crystal & space group & case & functional & remark & result \\
\hline
AgIr(SO4)2 & C2/m & C on O's site, site 8j at 0.02 0.26 0.29 & DD-RSH-CAM & - & (1+/0) donor level above the valence band 1.49 eV; (1+/0) donor level below the conduction band 4.39 eV; (0/1-) acceptor level above the valence band 3.39 eV; (0/1-) acceptor level below the conduction band 2.49 eV; (1-/2-) double acceptor level above the valence band 5.63 eV; (1-/2-) double acceptor level below the conduction band 0.25 eV \\
CuLa$_3$O$_2$S$_3$ & No. 62 & copper on the lanthanum site (Cu$_{La}$), 4c (0.37, 0.25, 0.1) & HSE06 hybrid DFT & further charges may be stable & (1-/2-) double acceptor level above the valence band 0.09 eV; (1-/2-) double acceptor level below the conduction band 1.74 eV \\